First-principles data

Crystal; Space group; Case; Method; Remark; Result
breakdown of SiHOH already adsorbed on molybdenum (110) into OH* and SiH*; -; -; harmonic transition-state theory on rev-vdW-DF2; this method missed its lab check on barriers; "base-10 logarithm of the forward reaction rate constant in s⁻¹ at 200 °C 5.4; base-10 logarithm of the forward reaction rate constant in s⁻¹ at 300 °C 6.5; base-10 logarithm of the forward reaction rate constant in s⁻¹ at 400 °C 7.4; log10 of the reverse rate coefficient in s⁻¹ per surface site at 300 °C, for unit coverages of the reacting species 4.7"
HfI₄ adsorbed on the bare (110) facet of W; -; molecular adsorbate, areal density 0.88 nm⁻²; r2SCAN+rVV10; "this method missed its lab check; partly dissociated, with a bond stretched by over 18%"; adsorption energy (negative if bound) -5.54 eV
F-43m 3C-SiC with Bi impurities filling 3.7% of the C sites (N_Bi = 1.8×10²¹ cm⁻³); -; periodically repeated neutral dopants, lattice constants fixed at the undoped r2SCAN values, no SOC; r²SCAN; the same calculation in HSE06 missed its lab check; "calculated ΔE_g (undoped host, same electron density, jellium background) -0.016 eV; optical effective mass of the undoped host with the same number of electrons added in a jellium background 0.380 m_0; intraband plasma frequency of the pure host at equal electron doping with a homogeneous neutralizing background 2.55 eV"
low-density a-InGaZnO₄ (ρ = 4.75 g/cm³); -; "In atom (with a share of the trapped electrons; neighbours O at 2.08, 2.19 and 2.24 Å; nearest metal Zn at 2.59 Å; 1.79 Å from the defect) at an O vacancy (charge 0; the missing O was bonded to 2 In and 1 Zn; nearest metals In at 1.8 Å, Zn at 2.2 Å, In at 2.5 Å, Ga at 3.3 Å and In at 3.6 Å)"; r2SCAN ΔSCF; "not checked against measurements; a learned potential made the glass; includes a lasting rearrangement of the glass"; In 3d binding energy relative to the average for indium in the defect-free film -0.14 eV
pristine monoclinic HfO₂(1̄11); -; "O atom (bonded to 2 H, and to Hf of the surface; donating an H bond to O) of intact adsorbed H2O, adsorbed at a surface density of 0.76 × 10¹⁴ per cm²"; HSE06 ΔSCF on r2SCAN+rVV10 geometries; "not checked against measurements; at best metastable, as a reacted form is lower"; O 1s binding energy shift relative to O bonded to 2 H in gas-phase H₂O -1.70 eV
gas-phase reaction RuCl2(CO)3 → RuCl2(CO)2 + CO; -; -; a collision-limit estimate on PBE0-D3(BJ) with Lindemann falloff; not checked against measurements; log10 of the upper-bound first-order rate constant (s⁻¹) at 300 °C under 100 Pa of N₂ 3.6
NH₂/NH-terminated β-Si₃N₄(0001) (6.0 NH₂ nm⁻², 6.0 NH nm⁻²); -; band of the wag of CH2 bonded to two C (one mode per cell) at the reacting site after the step N-H* + Si(nPr)Cl3 → N-Si(nPr)Cl2* + HCl, A_cell = 1.5 nm²; rev-vdW-DF2; "such values missed their lab check in r2SCAN+rVV10; the product may have lower forms"; harmonic vibrational wavenumber ν̃ 1326 cm⁻¹
H-terminated Si(100)-(2×1) (one H per dimer atom); -; "band of the symmetric C-H stretch of CH2 bonded to two C (mixed with the symmetric C-H stretch of CH2 bonded to C and Si; one mode per cell) at the reacting site after the step Si-H* + Si(nPr)Cl3 → Si-Si(nPr)Cl2* + HCl, A_cell = 1.2 nm²"; r2SCAN+rVV10; the product may have lower forms; "harmonic vibrational wavenumber ν̃ 2985 cm⁻¹; anharmonic wavenumber estimated from a Morse potential 2855 cm⁻¹; harmonic frequency ω of the deuterated analog (D for H) 2172 cm⁻¹"
gaseous HCN⁺; -; doublet, cation of: hydrogen cyanide; ωB97X-D3(BJ); -; "harm. freq. (mode 1/4, ascending) 607 cm⁻¹; harm. freq. (mode 2/4, ascending) 776 cm⁻¹; harm. freq. (mode 3/4, ascending) 1950 cm⁻¹; harm. freq. (mode 4/4, ascending) 3204 cm⁻¹"
CH₃C(C)CH₂(ads) → CH₃C(C)CH(ads) + H(ads) on the Ru(0001) surface; -; -; optB88-vdW//rev-vdW-DF2; the same calculation in rev-vdW-DF2 missed its lab check; transition-state energy relative to the adsorbed reactant 0.38 eV
HfO⁺ formation from gas-phase HfO₂ (e⁻ + HfO₂ → HfO⁺ + O + 2e⁻); -; -; ωB97M-V//ωB97X-D3(BJ); not checked against measurements; 0 K thermochemical threshold energy 13.26 eV
a free-standing (110) film of 8 cation layers cut from monoclinic (P21/c) ZrO2; -; with 2 × (O replaced by 2 F) on each face per 39 Å² cell; one-shot HSE06 on r2SCAN+rVV10 orbitals and geometries; "not checked against measurements; the k-mesh can miss a band edge"; "two-surface average ionization energy (IE) 10.43 eV; χ (mean of both faces) 4.89 eV; calculated bandgap energy (counting any surface states) 5.55 eV"
CHC/Cu(111); -; -; rev-vdW-DF2; this method missed its lab check; formation energy (reference species: CH₄(g), H₂(g)) 3.88 eV
sapphire (aluminium oxide); -; V_{O}–N_{O} complex, charge +3, atom: O with 1 N at 1.56 Å and 2 Al at 1.88 Å, 1.6 Å from the defect; r²SCAN; -; "ground-state Bader charge of O -1.13 e; change in O Bader charge relative to the perfect crystal 0.54 e"
zinc-blende boron monoarsenide; -; Ga_{B}, charge-neutral; r²SCAN; -; isotropic on-site force constant of Ga 17.6 eV/Å²
pentamolybdenum trisilicide (Mo₅Si₃); I4/mcm; migration of a lattice Mo atom into a neighboring V_Mo site, atom hopping 3.02 Å into the Mo(4b) position from Mo(16k), displacement (0.28, 0.08, 0.25) in lattice coordinates; PBEsol + a wind-force scattering model; "the same calculation in r2SCAN missed its lab check; the calculated sign isn't robust; its sign is often wrong in transition metals"; wind effective valence times resistivity, K, with the current parallel to the atomic jump (negative sign for a wind force along the electron flow) 33 μΩ·cm
platinum (Pt); Fm3̄m; unsupported (110) film with a thickness of 1.8 nm, made, 13-layer slab; PBEsol; this method missed its lab check on elements' work functions; work function 5.35 eV
wurtzite GaN with Zn on 12.5% of the cation sites and W on 4.17% of the cation sites; -; stress-free, one quasi-random Ga40Zn6W2N48 cell; HSE06; not checked against measurements; "a-axis lattice constant 3.212 angstrom; c lattice parameter 5.202 angstrom"
gaseous MoBr4⁻; -; quartet, anion of: molybdenum tetrabromide; B2GP-PLYP-D3(BJ)//ωB97X-D3(BJ); the doublet is spin-contaminated, so the true gap may differ much; ΔE_elec (doublet − quartet) 0.47 eV
organosilicate glass (SiCOH) with CH2 as a quarter of its bridges (modelled as Si32C16O48H32); -; reaction Si-C + HF → Si-F + H-C of one molecule with one Si-C bond, at one 1.86 Å bond picked for a low transition state, with the attacked Si bonded to 2 O and 2 C, and the leaving C to 2 H and 2 Si at angles of 105°, 106° and 126° to the bond; r2SCAN+rVV10; the glass is a bond-switching model; "calculated E_g(Γ) before the molecule arrives 5.50 eV; calculated Γ–Γ gap of the periodic cell at the reactant-complex geometry 5.66 eV; calculated Γ-point band gap of the cell at the transition state 5.69 eV; calculated E_g(Γ) of the product cell 5.49 eV"
Si₂₇C₁₈O₄₅H₅₄ supercell representing low-k OSG (SiCOH) with 2 terminal methyls per 3 Si; -; one H2 molecule, lowest-energy site in one cell, centered 2.83 Å from the nearest atom of the pristine glass, shortest H–H contact 2.81 Å; rev-vdW-DF2 on r2SCAN+rVV10 geometries; "not checked against measurements; the glass is a bond-switching model"; solution energy E_sol (gas-phase reference, negative = bound) -0.16 eV
O vacancy with added F near the amorphous Al₂O₃/amorphous InGaZnO₄ interface; -; 2.5 Å into the a-InGaZnO₄ from interface 2; HSE06; "one site in one model; a nearby site is lower; a lower state of another sort isn't counted; a lower structure may be missing; not checked against measurements"; "binding energy of F relative to a free F atom (positive if bound), Fermi level at the VBM of amorphous InGaZnO₄ 2.65 eV; energy required to remove the F atom to a free atom, with the Fermi level at midgap of amorphous InGaZnO₄ 3.96 eV"
rutile TiO2; P42/mnm; interstitial H, charge +1; r²SCAN; -; "O Bader charge (one atom, 1.0 Å from the defect center) -1.32 e; O Bader charge (one atom, 2.0 Å from the defect center) -1.20 e; q_Bader(O) averaged over 2 atoms 2.2 Å from the defect center -1.18 e; q_Bader(O) averaged over 2 atoms 2.4 Å from the defect center -1.17 e; Ti Bader charge (one atom, 2.4 Å from the defect center) 2.32 e; q_Bader(Ti) averaged over 2 atoms 2.5 Å from the defect center 2.33 e"
Al(C₂H₅)₃F(ads) → Al(C₂H₅)₃(ads) + F(ads) on IrAl(110) with mixed Al/Ir termination; -; -; optB88-vdW//rev-vdW-DF2; "this method puts whole depositions too far uphill; a bond is so stretched that an adsorbate may be little more than its pieces"; reaction energy with each species adsorbed separately 0.49 eV